According to RPBE, the (111) surface plane of Co-Ir compound CoIr3 (space group Pm-3m) (slab: large) has a H adsorption energy (RPBE) of -0.34 eV, a S adsorption energy (RPBE) of -2.114 eV and a RPBE adsorption energy difference E_ads(H) − E_ads(S) of 1.77 eV.
According to RPBE, the (010) surface plane of titanium vanadium carbide Ti5VC3 (space group C2/m) has a H adsorption energy (RPBE) of -1.12 eV.
According to RPBE, the (010) surface plane of platinum germanide PtGe4 (space group Ccce) has a H adsorption energy (RPBE) of 0.075 eV, a RPBE Ead(CO) of -0.46 eV and an energy of adsorption of H minus that of CO using the Hammer–Hansen–Nørskov revised PBE (RPBE) functional of 0.53 eV.
According to RPBE, the (110) surface plane of IrO2 (iridium(IV) oxide) (space group P4_2/mnm) has a H adsorption energy (RPBE) of -1.09 eV, a S adsorption energy (RPBE) of -0.06 eV and a RPBE adsorption energy difference E_ads(H) − E_ads(S) of -1.03 eV.
According to RPBE, the (310) surface plane of Fe-Co compound FeCo4 (space group I4/m) has a H adsorption energy (RPBE) of -0.412 eV.
According to RPBE, Zr5Sb3N (space group P6_3/mcm) has a H adsorption energy (RPBE) of -0.85 eV.
According to RPBE, the (101) surface plane of L10 PdMn has a H adsorption energy (RPBE) of -0.26 eV, a S adsorption energy (RPBE) of -1.635 eV and a RPBE adsorption energy difference E_ads(H) − E_ads(S) of 1.38 eV.
At the RPBE level, the (110) surface plane of niobium technetium germanide NbTc2Ge (space group Fm-3m) shows a H adsorption energy (RPBE) of -0.63 eV, a S adsorption energy (RPBE) of -2.96 eV and a RPBE adsorption energy difference E_ads(H) − E_ads(S) of 2.34 eV.
According to RPBE, the (10-11) surface of CeRhIn (space group P-62m) (slab: large) has a H adsorption energy (RPBE) of -0.36 eV.
At the RPBE level, the (110) surface plane of Ac-Hg-Zn compound Ac2HgZn (space group Fm-3m) shows a H adsorption energy (RPBE) of -0.304 eV, a RPBE Ead(CO) of -0.75 eV and an energy of adsorption of H minus that of CO using the Hammer–Hansen–Nørskov revised PBE (RPBE) functional of 0.45 eV.
At the RPBE level, the (001) surface plane of Ta-Ni compound Ta2Ni3 (space group P4/nmm) (slab: large) shows a H adsorption energy (RPBE) of -0.429 eV.
At the RPBE level, the Mo-Pd compound MoPd7 (space group C2/m) shows a H adsorption energy (RPBE) of -0.38 eV, a RPBE Ead(CO) of -1.50 eV and an energy of adsorption of H minus that of CO using the Hammer–Hansen–Nørskov revised PBE (RPBE) functional of 1.12 eV.
At the RPBE level, the Sc-Ni compound Sc3Ni2 (space group P4/mbm) (slab: large) shows a H adsorption energy (RPBE) of -0.84 eV.
At the RPBE level, the (10-10) surface of Zr5AgSb3 (space group P63/mcm) shows a H adsorption energy (RPBE) of -1.03 eV.
At the RPBE level, the (11-21) surface of Zr6NiAl2 (space group P-62m) (slab: large) shows a H adsorption energy (RPBE) of -0.99 eV.
According to RPBE, alpha-molybdenum monoboride has a H adsorption energy (RPBE) of -0.116 eV.
At the RPBE level, the (110) surface of Nb3Ni3C (space group Fd-3m) (slab: large) shows a H adsorption energy (RPBE) of -0.804 eV.
At the RPBE level, the (130) surface plane of Zr-Ir-Zn compound ZrIrZn (space group Cmcm) shows a H adsorption energy (RPBE) of -0.431 eV.
At the RPBE level, the (001) surface plane of Hf-Mo-In compound Hf2MoIn (space group P4/mmm) shows a H adsorption energy (RPBE) of -0.643 eV.
At the RPBE level, the (001) surface plane of yttrium zirconium antimonide YZrSb (space group I4/mmm) shows a H adsorption energy (RPBE) of -0.335 eV.
At the RPBE level, the (010) surface plane of hafnium gallium germanide HfGaGe (space group Cmcm) shows a H adsorption energy (RPBE) of 0.37 eV.
According to RPBE, the (010) surface plane of Fe-Ga-Al compound Fe6GaAl5 (space group C2/m) (slab: large) has a H adsorption energy (RPBE) of -0.293 eV.
According to RPBE, the (001) surface plane of palladium tin telluride Pd5SnTe2 (space group I4/mmm) has a H adsorption energy (RPBE) of 0.84 eV.
According to RPBE, the (110) surface plane of scandium nickel germanide Sc3Ni6Ge2 (space group Im-3m) has a H adsorption energy (RPBE) of -1.07 eV.